Simulation summary

With ωB97M-V//ωB97X-D3(BJ), we obtain for the gas-phase oxidative addition Ru(C2H5)Cp(CO) + CH3OH → RuH(C2H5)(CH3O)Cp(CO) an Eckart tunneling coefficient of the highest-lying transition state at 100 °C of 1.9, an Eckart tunneling coefficient of the highest-lying transition state at 200 °C of 1.5, an Eckart tunneling coefficient of the highest-lying transition state at 300 °C of 1.3 and an Eckart tunneling coefficient of the highest-lying transition state at 400 °C of 1.2.
Calculations on the band of the symmetric C-H stretch of CH2 bonded to two C (mixed with the symmetric C-H stretch of CH2 bonded to C and Si; one mode per cell) at the reacting site after the step O-H* + Si(nPr)Cl3 → O-Si(nPr)Cl2* + HCl on amorphous SiO2 slab bearing 4.1 OH per square nanometer of surface (in-plane cell area of 1.5 nm²) with r2SCAN+rVV10 (remark: such values missed their lab check in r2SCAN+rVV10; one small patch, and a learned potential made the glass; the product may have lower forms) yield a wave number (harmonic) of 3010 1/cm, an anharmonic frequency (Morse estimate) of 2879 1/cm and a harmonic wavenumber after deuteration (H → D) of 2189 1/cm.
Calculations on a Ga dangling bond (backed by three N) with added O near the interface of SiO2 on the polar faces of GaN (at a depth of 0.6 Å in GaN, measured from interface 1 between its Ga face (0001) and SiO2) with HISS (remark: one site in one model; a metastable level in HSE06; a lower structure may be missing; the passivant also bonds to other atoms; a nearby site is lower; a lower state of another sort isn't counted; the same calculation in HSE06 missed its lab check) yield a (+1/0) charge transition level above the VBM of GaN of 1.41 eV.
With B2GP-PLYP-D3(BJ)//ωB97X-D3(BJ), we obtain for gaseous ZnCl2(OH2) (name: aquadichlorozinc) (remark: not checked against measurements) a vertical ionization potential of 10.88 eV, an ionization energy (adiabatic) of 10.37 eV, a vertical electron affinity EA_v of 0.13 eV, an adiabatic electron affinity (optimised anion fragmented but still loosely held together) of 1.00 eV and a VDE of the anion (dissociated into weakly bound fragments) of 2.82 eV.
With DD-r2SCAN, we obtain for the point defect P_O in monoclinic HfO2 [P21/c, no. 14] (4-coordinate O site, mean O–Hf bond length 2.20 Å, spin-only moments 0 μB (charge +3) and 1 μB (charge +2), charge +2 in a higher-lying local minimum) (remark: it has rearranged away from the named sites; one charge is never the lowest (negative U); the carrier changes its orbital on the way; such barriers missed their lab check, and real ones can be far lower) a Marcus activation energy for electron capture by the defect in charge state +3 of 0.05 eV.
With r2SCAN on HSE06 geometries, we obtain for the V_In–H_i center in monoclinic InGaZnO4 [P2/m, no. 10] (Ga and Zn ordered in rows, charge -1, spin 1/2, on the In site with 6 O at a mean 2.19 Å, about Cs symmetry, nucleus: Ga with 5 O at 1.87 to 2.20 Å, 4.63 Å from the atom with the most spin, mean of 2 alike) a ⁶⁹Ga nuclear quadrupole coupling eQV_zz/h of -7.85 MHz and a Voronoi spin population of the atom of 0.000 electrons.
With r2SCAN + SOC, we obtain for hexagonal LaPtIn [P-62m, no. 189] (structure optimized with r2SCAN) a ⟨vF⟩ of 3.84 ×10⁵ m/s.
With optB88-vdW//rev-vdW-DF2, we obtain for the reaction CCHCHO* + O* → CCHCO* + OH* on Cu(111) (remark: the same calculation in rev-vdW-DF2 missed its lab check) a reaction barrier referenced to the separately adsorbed reactants of 1.22 eV.
With rev-vdW-DF2 on r2SCAN+rVV10 geometries, we obtain for one H2 molecule in glassy Al2O3 (at the minimum-energy site of one simulation cell, centre 2.08 Å from the closest atom of the guest-free glass, closest contact H···O = 2.00 Å) (remark: not checked against measurements; a learned potential made the glass) an E_sol (vs. free gas, < 0 if bound) of 0.26 eV.
Calculations on the reaction BF* → B* + F* on Mo(321) precovered with 23.4 B per nm² (1.11 nm² cell) with harmonic transition-state theory on optB88-vdW//rev-vdW-DF2 (remark: the same calculation in rev-vdW-DF2 missed its lab check on clean surfaces' barriers; the surface itself rearranges; the layer rearranges into a lower form than its reference; the layer has a lower arrangement that the search missed) yield a log₁₀(k_−1/s⁻¹), reverse step, per site with θ = 1 for each reacting adsorbate, T = 300 °C of 6.8.
With ωB97M-V//PBE0-D3(BJ) in PySCF, we obtain for the gas-phase reaction ZnCl(OiPr) → ZnHCl + Me2CO (remark: not checked against measurements) a ΔH^‡(298 K), single step of 125.2 kJ/mol.
With a collision-limit estimate on ωB97M-V//PBE0-D3(BJ), we obtain for the gas-phase reaction SiH3(iPr-amd) → SiH3 + iPr-amd (iPr-amd: N,N'-diisopropylacetamidinato) (remark: not checked against measurements) an upper bound on log10(k∞/s⁻¹) at 200 °C of -23.0, an upper bound on log10(k∞/s⁻¹) at 300 °C of -15.6 and an upper bound on log10(k∞/s⁻¹) at 400 °C of -10.4.
Calculations on an S atom (bonded to N of the surface; accepting 2 H bonds from N) of adsorbed atomic S on β-Si3N4(0001) surface with 6.0 NH2 and 6.0 NH groups per nm² (adsorbate coverage of 0.67 per nm²) with PBEsol ΔSCF on r2SCAN+rVV10 geometries (remark: not checked against measurements; at best metastable, as a reacted form is lower) yield a ΔEB(S 2p3/2) relative to S bound to 2 H in H2S(g) of -4.97 eV.
Calculations on loss of one Cl atom from adsorbed SiCl3N(CH3)2 to the surface, forming SiCl2N(CH3)2* and Cl*, on Si-terminated MoSi2(112) in the tetragonal phase with RPBE//rev-vdW-DF2 (remark: the saddle is mainly another motion than the bond's breaking) yield an apparent activation barrier, referenced to the gas-phase reactant of 1.34 eV.
Calculations on the reaction Ti(NH2)Br* → Ti(HBr)(NH)* on N/Ti-terminated TiN(100) with optB88-vdW//rev-vdW-DF2 (remark: the same calculation in rev-vdW-DF2 missed its lab check) yield a reaction barrier measured from the adsorbed reactant of 3.22 eV.
Calculations on PtBi2 [Pbca] (r2SCAN structure, axes a < b < c) with r2SCAN + SOC (remark: without dispersion, so weakly bound layers or chains may lie too far apart) yield a ballistic-limit conductance per cross-sectional area, current crossing the (001) plane of 0.0886 ×10¹⁵ S/m², a ballistic-limit conductance per cross-sectional area, current crossing the (100) plane of 0.0933 ×10¹⁵ S/m², a ballistic-limit conductance per cross-sectional area, current crossing the (010) plane of 0.121 ×10¹⁵ S/m², a ballistic-limit conductance per cross-sectional area, current crossing the (110) plane of 0.106 ×10¹⁵ S/m², a ballistic-limit conductance per cross-sectional area, current crossing the (101) plane of 0.0932 ×10¹⁵ S/m² and a ballistic-limit conductance per cross-sectional area, current crossing the (011) plane of 0.118 ×10¹⁵ S/m².
With HSE06 ΔSCF on r2SCAN geometries, we obtain for the B_Al–H_i center in wurtzite AlN (charge -1, atom: B with 1 H at 1.22 Å and 3 N at 1.63 to 1.64 Å, part of the defect) (remark: such values missed their lab check, which had only other elements) a B 1s XPS chemical shift vs. B on the Al site (q = 0) of -1.45 eV.
With scalar-relativistic r2SCAN, we obtain for the He + Re system (two neutral atoms in free space) (lowest-energy electronic solution found, interaction potential in units of the bare nucleus–nucleus Coulomb energy) (remark: not checked against measurements; lacks spin-orbit coupling, which matters here) a screening function φ(3.25 Å) of 8.17e-05.
Calculations on the gas-phase reaction BiEt3 + NH3 → BiEt2(NH2) + C2H6 with transition-state theory on PBE0-D3(BJ) (remark: not checked against measurements; the barrier from the reactants' complex may be much higher) yield a log10 of the pseudo-first-order rate constant in s⁻¹ at 100 Pa of co-reactant and 200 °C of -16.4, a log10 of the pseudo-first-order rate constant in s⁻¹ at 100 Pa of co-reactant and 300 °C of -13.0 and a log10 of the pseudo-first-order rate constant in s⁻¹ at 100 Pa of co-reactant and 400 °C of -10.6.
Calculations on an extra Ba atom in organosilicate glass (SiCOH) with two methyl groups to three Si (charge +2, Fermi level at mid-gap, mean over cells' lowest sites) with HSE06 on r2SCAN geometries (remark: not checked against measurements; the glass is a bond-switching model) yield an incorporation energy relative to an isolated Ba atom of -3.86 eV.
Calculations on Ru(PF3) adsorbed on Ru(0001) already carrying 9.8 O adatoms per square nanometre (in-plane cell area 1.02 nm²) with RPBE//rev-vdW-DF2 (remark: the same calculation in rev-vdW-DF2 missed its lab check on clean surfaces) yield a formation energy relative to Ru(s), HF(g), PH3(g) and H2(g) of 0.03 eV.
Calculations on the aqueous cleavage of the Ge-Ge bond of GeH2(GeH3)-GeH3 (a cluster model of germanium) by HF with acetic acid (direct mechanism with no adduct intermediate, 3 additional explicit waters, preformed etchant complex at 1 mol/L) with ωB97M-V/SMD//B3LYP-D4 (remark: this method missed its lab check; ωB97M-V's barriers for Ge and SiGe are far above those from measured etch rates) yield a Gibbs free energy barrier at 25 °C (largest rise from the reactants or any preceding minimum) of 156.1 kJ/mol and a log10 k (Eyring, per bond, k in s⁻¹, 25 °C, 1 M preassociated etchant) of -14.5.
With DFT-HSE06, we obtain for the point defect Cu_Zn in cubic ZnSe a shortest Cu–Se bond length, q = 0 of 2.41 Å, a Δr(Cu) from the lattice site, q = 0 of 0.01 Å, a shortest Cu–Se bond length, q = -1 of 2.41 Å and a Δr(Cu) from the lattice site, q = -1 of 0.00 Å.
With B2GP-PLYP-D3(BJ)//ωB97X-D3(BJ), we obtain for the gas-phase dissociative electron attachment e⁻ + Mo(iPrCp)2H2 → Mo(iPrCp)H2 + iPrCp⁻ (remark: not checked against measurements) an Eth (thermochemical, 0 K) of 3.78 eV.